DFT results

## hexagonal LaBr3(10-10) covered by trigonal CaI2(0001)
r2SCAN+rVV10 with HSE06 band edges results
valence offset (film less substrate): 0.623 eV
conduction offset (film less substrate): 0.498 eV